Q: What does GGA-PBE give for a (101) film of NiFe (about 10 Å thick ({111} on the underlying cubic axes), with Ru for the outermost Fe)?
A: The net spin moment is 1.19 μB/atom.